According to GGA-PBE, the (001) surface of NaBiO2 [C2/c] (7.2 Å film) has a surface energy γ of 0.35 J m-2.
According to MACE-MPA-0+D3(BJ) (machine-learned potential), the (001) surface of BaCO3 [Pnma] (17.8 Å film) has a surface energy γ of 0.74 J m-2.
According to GGA-PBE, a trigonal Cd2Hg2S3Se(11-20) slab [P3m1] (10.7 Å thick film) has a surface energy γ of 0.19 J m-2.
At the PET-OMat-S (machine-learned potential) level, a wurtzite CuCl(11-20) slab (9.3 Å thick film) shows a surface energy γ of 0.00 J m-2.
At the DFT-LDA level, a trigonal YScAlN3(11-20) slab [P3m1] (9.6 Å thick film) (remark: doubtful: it includes the strain energy of another functional's geometry) shows a surface energy γ of 2.20 J m-2.
According to DFT-LDA, a tetragonal Pt2CdZn(110) slab [P4/mmm] (8.2 Å thick film) has a surface energy γ of 2.08 J m-2.
At the SCAN level, an orthorhombic Cd3S2Se(010) slab [Imm2] (12.6 Å thick film) (remark: doubtful: it includes the strain energy of another functional's geometry) shows a surface energy γ of 0.46 J m-2.
According to SevenNet-l3i5 (machine-learned potential), a monoclinic Sc5InN6(100) slab [C2/m] (9.6 Å thick film) has a surface energy γ of 2.43 J m-2.